compound, symmetry, theory, result
KYCo2O5, P2/c, r2SCAN+U, E_form -2.05 eV/atom
YPd2O4, I41/a, DFT-PBE, calculated bandgap energy 0.00 eV
BaSrZr2O6, Cmcm, DFT-r2SCAN, mean atomic volume 14.4 Å³/atom
Rb2SiAs2, Ibam, HSEsol, total magnetic moment per atom 0.00 μB/atom
BaNi4Se6, C2/m, DFT-r2SCAN, ρ 5.70 g/cm3; energy relative to competing phases 77 meV/atom; cohesive energy E_c 3.91 eV/atom
MgCoH3, Pnma, DFT-r2SCAN, mean atomic volume 7.2 Å³/atom
UPtAs, P63/mmc, DFT-r2SCAN, energy relative to competing phases -12 meV/atom
EuMnSi, Pnma, DFT-PBE, total magnetic moment per atom 1.37 μB/atom